DFT results

optB86b-vdW gives AlGaPd2Zn4 (No. 187) a V/N of 15.6 A^3/atom.